Computed values

[r²SCAN] Fe5Ge (11-2) surface (C2/m): WF = 4.6 eV
[r2SCAN+rVV10] La5RuPb2 (Pbam): magnetization M = 0.0 μB/atom
[r2SCAN+U] ferberite (FeWO4) (P2/c), (010) face, on: cation: CO adsorption energy at a metal or metalloid cation site = -0.48 eV, H2O adsorption energy at a metal or metalloid cation site = -0.88 eV, relative energy of adsorption ΔEad(CO) − ΔEad(H2O) at a surface metal or metalloid ion = 0.40 eV
[an optimally tuned hybrid with spin-orbit coupling] Na2AgSb (Cmcm): computed band gap = 1.2 eV